Simulation summary

diamond cubic Si (Fd-3m), interstitial Nb, charge +2, spin 3/2, about Td symmetry, nucleus: Si with 4 Si at 2.35 to 2.36 Å, 6.1 Å from the atom with the most spin, mean of 24 alike
functional: hybrid DFT (HSE06)
remark: sensitive to the k-mesh; the isotropic part lacks core polarization
principal ²⁹Si hyperfine value (smallest in size): -1.16 MHz
principal ²⁹Si hyperfine value (middle in size): -1.26 MHz
principal ²⁹Si hyperfine value (largest in size): -2.03 MHz

α-quartz silicon(IV) oxide (P3$_{2}$21), point defect C$_{\mathrm{O}}$, charge +1, spin 1/2, about C1 symmetry, nucleus: Si with 4 O at 1.59 to 1.64 Å, 4.24 Å from the atom with the most spin
functional: hybrid DFT (HSE06)
remark: this charge is never the stable one; the isotropic part lacks core polarization
principal ²⁹Si hyperfine value (smallest in size): -8.11 MHz
principal ²⁹Si hyperfine value (middle in size): -8.13 MHz
principal ²⁹Si hyperfine value (largest in size): -10.6 MHz